Calculated properties

DD-PBE0 on HSE06 geometries gives Ti on Hf's site next to interstitial H in HfO2 [Pca21] (charge -2, spin 1/2, about C1 symmetry, nucleus: O with 2 Hf at 2.05 to 2.07 Å, 1 Ti at 2.08 Å and 1 H at 2.34 Å, 2.08 Å from the atom with the most spin) (remark: the electron may be partly the host's own) a ¹⁷O isotropic hyperfine coupling constant of 3.14 MHz, an axial component of the ¹⁷O hyperfine tensor, (A∥ − A<sub>iso</sub>)/2 of -0.98 MHz, a C<sub>Q</sub>(¹⁷O) of 1.46 MHz and a Voronoi atomic spin population ρ of -0.001 electrons.